Computed values

[r2SCAN meta-GGA] amorphous InGaZnO4 of low density (4.75 g/cm³), O atom (bonded to 1 In and 2 Ga; 3.07 Å from the defect) at interstitial H (charge -1; as H on metal; nearest metals Zn at 1.7 Å, In at 2.2 Å, In at 2.2 Å, Ga at 2.9 Å and In at 3.3 Å) (remark: not checked against measurements; a learned potential made the glass; usually not the lowest form at this charge; includes a lasting rearrangement of the glass; without the cell's charged background, about 0.2 eV higher per unit of positive charge; with the core hole its sign may differ): initial-state O 1s core-level binding energy shift relative to the O average in the defect-free film = 0.38 eV, O 1s binding energy shift without final-state effects, relative to the same atom in the absence of the defect = -0.06 eV